Simulation summary

We ran GGA-PBEsol on tetragonal ordered PbZr0.5Ti0.5O3 (space group P4/mmm) (remark: doubtful) and found that its conduction-band effective mass is 0.74 m_0.

When monoclinic NbPtSe4 (space group P2/m) (at a pressure of 6 GPa) is calculated with GGA-PBEsol, the DOS within ~0.2 eV of E_F is 0.675 states/eV per atom.

We ran r²SCAN on cubic perovskite O3SrTi (-1.5% equibiaxial strain in (111)) and found that its ΔE vs. the undeformed cell is 6.789 meV per atom and its average in-plane stress (tensile positive) is -6.194 GPa.

We ran GGA-PBEsol on orthorhombic O2V (space group Imma) (FM) and found that its net spin moment is 0.33 μ_B/atom.

We ran GGA-PBE on orthorhombic ordered Zr0.5Ti0.5Si (space group Cmmm) and found that its formation energy is -0.51 eV per atom.

We ran MACE-MPA-0 (machine-learned potential) on orthorhombic Cu3SSe2 (space group Cmcm) (remark: without LO-TO splitting) and found that its maximum zone-center phonon frequency (no LO-TO splitting) is 263 cm⁻¹.

When cubic HgMoTa2 (space group Fm-3m) (at a pressure of 12 GPa) is calculated with PET-OMat-S (machine-learned potential) (remark: without LO-TO splitting), the maximum zone-center phonon frequency (no LO-TO splitting) is 198 cm⁻¹.

When orthorhombic C3Mo2N4Ti5 (space group Imm2) (+3% biaxial (100) strain at constant perpendicular cell length) is calculated with GGA-PBEsol, the mean nearest-neighbour (NN) spacing is 2.137 angstrom, the d_min(C–first shell) is 2.102 angstrom and the distance from carbon to the furthest atom in its first coordination sphere is 2.230 angstrom.

We ran GGA-PBE on monoclinic Se5TaV (space group Pm) (at a pressure of 2 GPa) and found that its cell volume per atom is 24.1 Å³/atom.

We ran DFT-LDA on Tl2SeBr6 (space group Fm-3m) and found that its Voigt–Reuss–Hill shear modulus is 11.98 GPa, its E_Hill is 31.47 GPa, its C11 is 38.78 GPa, its C12 is 22.85 GPa and its C44 is 15.74 GPa.

We ran r²SCAN on orthorhombic AlNbO6Pb2 (space group Pmm2) and found that its calculated E_gap is 1.93 eV.

When hexagonal Nb5P6 (space group P63/mcm) is calculated with GGA-PBEsol, the lattice constant a is 6.008 angstrom, the lattice parameter c is 11.53 angstrom, the density ρ is 5.993 g cm⁻³, the mean nearest-neighbour (NN) spacing is 2.484 angstrom, the d_min(Nb–first shell) is 2.484 angstrom and the distance from niobium to the furthest atom in its first coordination sphere is 2.576 angstrom.

When trigonal Ba2CaHf3O9 (space group P-3m1) is calculated with SevenNet-0 (machine-learned potential), the Voigt–Reuss–Hill shear modulus is 89.07 GPa, the E_Hill is 226.4 GPa, the C11 is 289.6 GPa, the C12 is 100.4 GPa, the C13 is 106.5 GPa and the C33 is 276.8 GPa.

We ran mBJ on orthorhombic O6Si2Sn (space group C222) (remark: doubtful) and found that its directionally averaged hole effective mass (harmonic mean) is 2.622 m_0.

We ran rev-vdW-DF2 on Ge5SnN8 (space group Pm) and found that its conduction-band effective mass is 0.21 m_0.

We ran GGA-PBE on tetragonal HfO6RuSr2 (space group P4/mmm) (-1.6% equibiaxial strain in (100)) (remark: doubtful) and found that its net spin moment is 0.19 μ_B/atom.